Simulation summary

tetragonal Zn2SeS in P-4m2, neutral v_Zn, Zn-rich by DFT-r2SCAN -> energy of formation with atoms fixed at their unrelaxed positions 4.30 eV, variation of the total magnetic moment 0.0 μB
monoclinic Sn2BaO3 in C2/c, Sb_Sn by r2SCAN with HSE06 band edges (remark: further charges may be stable) -> (1+/0) charge transition level above the VBM 1.20 eV, (1+/0) charge transition level below the CBM 0.53 eV
monoclinic BaTeO3 (011) in P21/m, Te-terminated, with O beneath by DFT-r2SCAN -> filled surface-state position with respect to the VB maximum 0.19 eV, average surface stress (fxx + fyy)/2 (positive in tension) 0.2 N/m
mullite-type Al4Bi2O9, Mg_Al, site 4e at 0 0 0.26, in the growth that favours it most by r2SCAN with HSE06 band edges (remark: further charges may be stable) -> formation energy in the 0 charge state with the Fermi level at the valence band maximum 1.37 eV, formation energy in the -1 charge state with the Fermi level at the valence band maximum 2.53 eV
orthorhombic SiAs2, Se_As, site 4h at 0.05 0.89 0.5 by DFT-HSE06 -> (1+/0) charge transition level above the VBM 1.46 eV, (1+/0) charge transition level below the CBM 0.04 eV
orthorhombic AgVO3·H2O in Pnma, N_O, site 4c at 0.12 0.25 0.95 by DFT-HSE06 -> (1+/0) charge transition level above the VBM 0.51 eV, (1+/0) charge transition level below the CBM 2.82 eV, (0/1-) charge transition level above the VBM 1.27 eV, (0/1-) charge transition level below the CBM 2.06 eV
monoclinic VTaO5 in P21/c, H_i by r2SCAN with HSE06 band edges (remark: further charges may be stable) -> (1+/0) charge transition level above the VBM 3.19 eV, (1+/0) charge transition level below the CBM 0.41 eV
tetragonal CrYO4 (100) in I41/amd, O-terminated, with YCrO2 beneath by DFT-r2SCAN -> magnetization integrated within the sphere around each topmost Cr atom 0.62 μB
hexagonal GeO2, N_O-N_O complex by DFT-HSE06 (remark: the host may rearrange around N_O–N_O(+2)) -> (2+/1+) charge transition level above the VBM 1.67 eV, (2+/1+) charge transition level below the CBM 3.79 eV
zircon (ZrSiO4), N_O-N_O complex by DFT-HSE06 -> net spin magnetic moment ms at defect charge +1 1 μB, net spin magnetic moment ms at defect charge 0 0 μB, net spin magnetic moment ms at defect charge -2 0 μB
Y2Si4CN6 in P21/c, (001) surface, ending in half a plane of N over N, from the bulk band edges by DFT-HSE06 -> electron affinity χ 1.47 eV
orthorhombic Sn2Ca5As6 (010) in Pbam, Ca-terminated, with As beneath, from the bulk band edges by r2SCAN+rVV10 -> valence band maximum below the vacuum level 2.65 eV
orthorhombic AlMgYSe4 in Imma, self-localized electron by r2SCAN+rVV10 (remark: no self-trapped carrier was found) -> polaron stabilization energy 0.00 eV
CaMgGe in Pnma, Li on Mg's site, in the growth that favours it most by r2SCAN with HSE06 band edges (remark: Its formation energy is below zero at every Fermi level, so either the crystal takes up this defect in bulk, or a competing phase that would limit it isn't listed) -> formation energy in the 0 charge state with the Fermi level at the valence band maximum -0.17 eV, formation energy in the -1 charge state with the Fermi level at the valence band maximum -0.17 eV
layered perovskite Nb2Sr2O7 (150) in Cmc21, SrO2-terminated, with Nb beneath by DFT-r2SCAN -> surface formation energy 1.20 J/m^2
orthorhombic ZrLa2S5 (011) in Pnma, La-terminated, with S beneath by DFT-r2SCAN -> theoretical band gap energy at the crystal face 1.42 eV